Simulation summary

| Crystal | Space group | Case | Theory | Remark | Result |
|---|---|---|---|---|---|
| HZO | Pc | La_Zr-La_Zr complex, polar orthorhombic phase, Hf and Zr in alternate (001) planes, charge -1, spin 1/2, about C1 symmetry, nucleus: O with 1 O at 2.06 Å, 2 Hf at 2.17 to 2.36 Å and 2 Zr at 2.23 to 2.27 Å, 2.06 Å from the atom with the most spin | DD-PBE0 on HSE06 geometries | this charge is never the stable one | isotropic ¹⁷O HFCC -72.8 MHz; anisotropic ¹⁷O hyperfine coupling constant b (A∥ = a + 2b) -65.6 MHz; ¹⁷O nuclear quadrupole coupling e²Qq/h -6.29 MHz; spin-up minus spin-down electron count in the atom's Voronoi cell 0.402 electrons |
| zircon-type ZrSiO4 | - | H_i-Al_Si complex, charge -1, spin 1/2, about C1 symmetry, nucleus: O with 1 Si at 1.60 Å and 2 Zr at 2.19 to 2.20 Å, 2.19 Å from the atom with the most spin | r2SCAN on HSE06 geometries | this charge is never the stable one; in a test radical the isotropic part was over 25% off the all-electron value | isotropic ¹⁷O HFCC 1.16 MHz; anisotropic ¹⁷O hyperfine coupling constant b (A∥ = a + 2b) -1.23 MHz |
| MgO | Fm-3m | Na on Mg's site next to a vacancy of Mg, charge -1, spin 1, about C2v symmetry, nucleus: O with 4 Mg at 2.02 to 2.17 Å and 1 Na at 2.25 Å, with the most spin, mean of 2 alike | DD-PBE0 on HSE06 geometries | - | isotropic ¹⁷O HFCC -23.2 MHz; anisotropic ¹⁷O hyperfine coupling constant b (A∥ = a + 2b) -62.7 MHz; ¹⁷O nuclear quadrupole coupling e²Qq/h -16.4 MHz; spin-up minus spin-down electron count in the atom's Voronoi cell 0.854 electrons |
| beta-gallium(III) oxide | C2/m | Li_Ga-Fe_Ga complex, charge +1, spin 3, on the Ga site with 4 O at a mean 1.84 Å and the Ga site with 6 O at a mean 2.00 Å, about C1 symmetry, nucleus: O with 2 Ga at 1.90 to 2.02 Å and 1 Li at 1.95 Å, 4.61 Å from the atom with the most spin | HSE06 | - | isotropic ¹⁷O HFCC -9.89 MHz; anisotropic ¹⁷O hyperfine coupling constant b (A∥ = a + 2b) -21.1 MHz; ¹⁷O nuclear quadrupole coupling e²Qq/h -12.5 MHz; asymmetry of the EFG tensor 0.48; spin-up minus spin-down electron count in the atom's Voronoi cell 0.832 electrons; l = 0 projected spin population in the atom's PAW sphere 0.013 electrons |
| baddeleyite-type hafnia | - | Ti_Hf-S_O complex, charge +1, spin 1/2, on the O site with 3 Hf at a mean 2.08 Å, about C1 symmetry, nucleus: O with 3 Hf at 2.07 to 2.13 Å, 3.05 Å from the atom with the most spin | DD-PBE0 on HSE06 geometries | this charge is never the stable one | isotropic ¹⁷O HFCC -6.19 MHz; anisotropic ¹⁷O hyperfine coupling constant b (A∥ = a + 2b) -3.95 MHz; ¹⁷O nuclear quadrupole coupling e²Qq/h 1.85 MHz; spin-up minus spin-down electron count in the atom's Voronoi cell 0.027 electrons |
| hexagonal La2O3 | P-3m1 | Ni on La's site, charge -1, spin 1, about C3v symmetry, nucleus: O with 5 La at 2.41 to 2.81 Å, 3.56 Å from the atom with the most spin, mean of 3 alike | HSE06 | - | isotropic ¹⁷O HFCC -0.44 MHz; anisotropic ¹⁷O hyperfine coupling constant b (A∥ = a + 2b) -0.45 MHz; ¹⁷O nuclear quadrupole coupling e²Qq/h 1.40 MHz; asymmetry of the EFG tensor 0.15; spin-up minus spin-down electron count in the atom's Voronoi cell 0.003 electrons; p-projected spin magnetization within the atom's PAW sphere 0.002 electrons |
| wurtzite ZnO | P63mc | S on O's site next to a vacancy of Zn, charge -1, spin 1/2, about Cs symmetry, nucleus: O with 3 Zn at 1.90 Å, 2.99 Å from the atom with the most spin | DD-PBE0 on HSE06 geometries | this charge is never the stable one | isotropic ¹⁷O HFCC -19.8 MHz; anisotropic ¹⁷O hyperfine coupling constant b (A∥ = a + 2b) -16.6 MHz; ¹⁷O nuclear quadrupole coupling e²Qq/h 2.69 MHz; spin-up minus spin-down electron count in the atom's Voronoi cell 0.100 electrons |
| C | Fd-3m | B on C's site next to O on C's site, charge 0, spin 1/2, about Cs symmetry, nucleus: O with 2 C at 1.48 Å and 1 B at 1.58 Å, part of the defect, 2.1 Å from the atom with the most spin | r2SCAN on HSE06 geometries | in a test radical the isotropic part was over 25% off the all-electron value | isotropic ¹⁷O HFCC -171 MHz; anisotropic ¹⁷O hyperfine coupling constant b (A∥ = a + 2b) -13.2 MHz |
| alpha-aluminum oxide | R-3c | O_i-Si_Al complex, charge 0, spin 1/2, about C1 symmetry, nucleus: O with 3 Al at 1.83 to 1.94 Å and 1 O at 1.89 Å, 1.89 Å from the atom with the most spin | HSE06 | this charge is never the stable one | isotropic ¹⁷O HFCC -64.3 MHz; anisotropic ¹⁷O hyperfine coupling constant b (A∥ = a + 2b) -80.7 MHz; ¹⁷O nuclear quadrupole coupling e²Qq/h -4.87 MHz; asymmetry of the EFG tensor 0.71; spin-up minus spin-down electron count in the atom's Voronoi cell 0.453 electrons; l = 0 projected spin population in the atom's PAW sphere 0.011 electrons |
| InGaZnO4 | P2/m | Ga on Zn's site next to Li on Zn's site, Ga and Zn ordered in rows, charge +1, spin 1/2, about C1 symmetry, nucleus: O with 1 Ga at 1.92 Å, 1 Li at 2.01 Å and 1 Zn at 2.04 Å, with the most spin | r2SCAN on HSE06 geometries | in a test radical the isotropic part was over 25% off the all-electron value | isotropic ¹⁷O HFCC -92.4 MHz; anisotropic ¹⁷O hyperfine coupling constant b (A∥ = a + 2b) -112 MHz |
| monoclinic zirconium dioxide | - | Mg_Zr-Hf_Zr complex, charge -1, spin 1/2, about C1 symmetry, nucleus: O with 1 Mg at 2.18 Å, 1 Zr at 2.20 Å and 1 Hf at 2.23 Å, with the most spin | HSE06 | this charge is never the stable one | isotropic ¹⁷O HFCC -44.3 MHz; anisotropic ¹⁷O hyperfine coupling constant b (A∥ = a + 2b) -128 MHz; ¹⁷O nuclear quadrupole coupling e²Qq/h -15.2 MHz; asymmetry of the EFG tensor 0.07; spin-up minus spin-down electron count in the atom's Voronoi cell 0.877 electrons; l = 0 projected spin population in the atom's PAW sphere 0.012 electrons |
| rutile GeO2 | P42/mnm | Co on Ge's site, charge -2, spin 3/2, about D2h symmetry, nucleus: O with 3 Ge at 1.86 to 1.90 Å, 4.38 Å from the atom with the most spin, mean of 2 alike | DD-PBE0 on HSE06 geometries | - | isotropic ¹⁷O HFCC -2.80 MHz; anisotropic ¹⁷O hyperfine coupling constant b (A∥ = a + 2b) -0.24 MHz; ¹⁷O nuclear quadrupole coupling e²Qq/h 7.54 MHz; spin-up minus spin-down electron count in the atom's Voronoi cell 0.003 electrons |
| hafnium silicate | I4_1/amd | P_Si-F_O complex, charge -1, spin 1/2, about C1 symmetry, nucleus: O with 1 Si at 1.66 Å and 2 Hf at 2.07 to 2.28 Å, 2.87 Å from the atom with the most spin | r2SCAN on HSE06 geometries | this charge is never the stable one; in a test radical the isotropic part was over 25% off the all-electron value | isotropic ¹⁷O HFCC -13.6 MHz; anisotropic ¹⁷O hyperfine coupling constant b (A∥ = a + 2b) -1.83 MHz |
| alpha-quartz silica | P3_221 | Na_i-C_O complex, charge 0, spin 1/2, about C1 symmetry, nucleus: O with 2 Si at 1.60 Å, 2.79 Å from the atom with the most spin | r2SCAN on HSE06 geometries | in a test radical the isotropic part was over 25% off the all-electron value | isotropic ¹⁷O HFCC -5.09 MHz; anisotropic ¹⁷O hyperfine coupling constant b (A∥ = a + 2b) -3.78 MHz |
| tetragonal SrTiO3 | I4/mcm | Tc on Ti's site, charge 0, spin 3/2, about C1 symmetry, nucleus: O with 2 Ti at 1.88 to 2.04 Å and 2 Sr at 2.66 to 2.70 Å, 4.4 Å from the atom with the most spin | r2SCAN on HSE06 geometries | some of the distortion may be the host's own; in a test radical the isotropic part was over 25% off the all-electron value | isotropic ¹⁷O HFCC -0.33 MHz; anisotropic ¹⁷O hyperfine coupling constant b (A∥ = a + 2b) -0.43 MHz |
| cubic yttria | Ia-3 | N_O-Hf_Y complex, charge -1, spin 1/2, on the Y site with 6 O at a mean 2.28 Å, about C1 symmetry, nucleus: O with 4 Y at 2.22 to 2.29 Å, 4.16 Å from the atom with the most spin | DD-PBE0 on HSE06 geometries | - | isotropic ¹⁷O HFCC -16.6 MHz; anisotropic ¹⁷O hyperfine coupling constant b (A∥ = a + 2b) -3.55 MHz; ¹⁷O nuclear quadrupole coupling e²Qq/h -0.90 MHz; spin-up minus spin-down electron count in the atom's Voronoi cell 0.067 electrons |
| rutile tin dioxide | P4_2/mnm | Ga_Sn-Al_Sn complex, charge -1, spin 1/2, about Cs symmetry, nucleus: O with 1 Al at 2.09 Å, 1 Sn at 2.19 Å and 1 Ga at 2.23 Å, with the most spin | PBEsol on HSE06 geometries | - | isotropic ¹⁷O HFCC -22.8 MHz; anisotropic ¹⁷O hyperfine coupling constant b (A∥ = a + 2b) -86.0 MHz; ¹⁷O nuclear quadrupole coupling e²Qq/h -6.36 MHz; spin-up minus spin-down electron count in the atom's Voronoi cell 0.601 electrons |
| rutile TiO2 | P42/mnm | Co on Ti's site, charge -2, spin 3/2, about D2h symmetry, nucleus: O with 2 Ti at 1.87 to 1.88 Å and 1 Co at 2.05 Å, 2.05 Å from the atom with the most spin, mean of 2 alike | PBEsol on HSE06 geometries | - | isotropic ¹⁷O HFCC -13.9 MHz; anisotropic ¹⁷O hyperfine coupling constant b (A∥ = a + 2b) -1.34 MHz; ¹⁷O nuclear quadrupole coupling e²Qq/h -2.06 MHz; spin-up minus spin-down electron count in the atom's Voronoi cell 0.046 electrons |